Q: What does r²SCAN give for Pt1 S2 Sn1 Te2 (Imm2, orthorhombic)?
A: The average volume per atom is 26.7 Å^3/atom.